DFT results

[r2SCAN+rVV10] WF6 on the clean SrO-terminated tetragonal SrTiO3(001) surface, adsorbed as the whole molecule, 0.83 per square nanometre (remark: the real surface's reconstruction is left out): shortest bond from adsorbate F to surface Sr = 2.56 Å, shortest bond from adsorbate W to surface O = 1.78 Å, largest change in W-F bond length on adsorption = 0.139 Å